DFT results

La2ScInO6 (P21/c), +2.4% biaxial strain in the (001) plane, other dimensions held by MACE-MPA-0 (machine-learned potential) → elastic strain energy 16.68 meV per atom, mean biaxial stress (tension positive) 7.502 GPa
Zn3Hg2SeTe4 (Imm2) by HSEsol → calculated VBM–CBM gap 0.9 eV
magnesium iodide (MgI2) (R-3m), -2.4% biaxial strain in the (0001) plane, other dimensions held by PBE+D4 → elastic strain energy 8.255 meV per atom, mean biaxial stress (tension positive) -1.718 GPa
Zn4STe2Se (Pmm2) by Stillinger-Weber (force field) → shear modulus (VRH average) 32.61 GPa, isotropic Young's modulus in the Voigt–Reuss–Hill (VRH) scheme 86.28 GPa, Poisson's ratio νH in the Hill approximation 0.323, polycrystalline longitudinal elastic wave velocity vl 4.885 km s⁻¹, aggregate shear-wave velocity VS 2.498 km s⁻¹, θD from the mean sound velocity 285.2 K
TaGaBa2O6 (Fm-3m) by HSEsol → calculated minimum direct band gap 5.402 eV
BiAgCs2F6 (Fm-3m) by PET-OMAD-S (machine-learned potential) (remark: without LO-TO splitting) → top zone-centre optical mode 448 cm-1
AlGaIn2S6 (R3), at 2 GPa by TASK → calculated VBM–CBM gap 2.2 eV
LaSb2FeO6 (R3) by revPBE → maximum spin magnetic moment on a single atom 3.910 μB